First-principles data

r2SCAN meta-GGA gives Ca2PdCuP2 (space group P-6m2, no. 187) a computed band gap of 0.00 eV.
r2SCAN meta-GGA gives spinel ZnGa2O4 (space group Fd-3m, no. 227) (+1.5% biaxial strain parallel to (001), zero out-of-plane strain) a computed band gap of 2.96 eV.
HSE06 hybrid DFT gives Cu2ZnSnS3Se (space group Cc) a computed band gap of 0.00 eV.
HSE06 hybrid DFT gives KScS2 (space group C2, no. 5) (in the KAlS2 lattice) a computed band gap of 3.21 eV.